When a loss peak (mostly the O-H stretch of OH bonded to B) in the infrared difference spectrum (after less before, reacting groups only, field normal to the surface, 20 cm-1 line width) of the step B-O-H* + HfCl4 → B-O-HfCl3* + HCl (earlier: BCl3 binds at O-H and loses Cl as HCl, then H2O replaces the grafted group's Cl with OH, releasing HCl (twice)) on α-cristobalite SiO2(101) with 4.9 single silanols per nm² (1.6 nm² cell) is calculated with r2SCAN+rVV10 (remark: not checked against measurements; the product may have lower forms), the integrated IR intensity of a single line as high as the loss peak, per cell is 36 km/mol.